Computed values

| compound | theory | remark | result |
|---|---|---|---|
| GaSb grown at 450 °C (anion share 0.7) with Be at a doping level of 10^18.4 cm⁻³ | Our DFT code (r2SCAN) | an upper limit | log10 of the compensating charge per cm³ 12 |
| CuAlO2, doped with 10^17.5 cm⁻³ Mg, grown at 890 °C with anion share 1 and copper share 1 | VASP (PBEsol with hybrid band edges) | - | log10 of the compensating charge per cm³ 17.26; supersaturation -0.661 eV |
| 575 °C-grown Ge with 10^18.1/cm³ Ga doping | VASP (PBEsol with hybrid band edges) | an upper limit | log10 of the compensating charge per cm³ 12 |
| WSe2–20% WS2 solid solution with 10^20.7 cm⁻³ Nb doping, grown at 1100 °C (anion share 0.65) | VASP (PBEsol with hybrid band edges) | an upper limit | log10 of the compensating charge per cm³ 12 |